{"formula": "PbBi6O4(PO4)4", "sg": "P-1", "xc": "r²SCAN", "CBM effective mass [m₀]": 1.30}
{"formula": "Ca3CdCl8", "sg": "R-3m", "xc": "r2SCAN+rVV10", "CBM effective mass [m₀]": 0.53}
{"formula": "InGaTe3", "sg": "P2_1/c", "xc": "r2SCAN+rVV10", "CBM effective mass [m₀]": 0.55}
{"formula": "Sr5Ru4O15", "sg": "P-3c1", "xc": "r²SCAN", "CBM effective mass [m₀]": 6.50}
{"formula": "Cs4La3NpS8", "sg": "R-3m", "xc": "r2SCAN+rVV10", "CBM effective mass [m₀]": 0.60}
{"formula": "SrYAgTeSe2", "sg": "Cmcm", "xc": "r2SCAN+rVV10", "CBM effective mass [m₀]": 0.76}
{"formula": "CeUVO6", "sg": "P-31c", "xc": "r2SCAN+U", "CBM effective mass [m₀]": 31.00}
{"formula": "K2VBr2Cl4", "sg": "I4/m", "xc": "r2SCAN+U+rVV10", "CBM effective mass [m₀]": 2.80}
{"formula": "FrYSe4", "sg": "P4/nbm", "xc": "r2SCAN+rVV10", "CBM effective mass [m₀]": 0.50}
{"formula": "KCaVO4", "sg": "Cmcm", "xc": "r²SCAN", "CBM effective mass [m₀]": 2.00}
{"formula": "Rb2KH3", "sg": "Immm", "xc": "r2SCAN+rVV10", "CBM effective mass [m₀]": 0.51}
{"formula": "Na5EuNbP4", "sg": "Cc", "xc": "r²SCAN", "CBM effective mass [m₀]": 0.86}